DFT results

compound; symmetry; method; result
orthorhombic SnCa2GeN4; Pmn21; HSE06 with spin-orbit coupling; "conduction-band density of states mass m_d* on the n-type side 0.26 mₑ; computed excess of the smallest direct bandgap over the fundamental bandgap 0.06 eV"
monoclinic Ca5Si2N6(11-1) surface; C2/m; DFT-r2SCAN; γ_surf 1.2 J m⁻²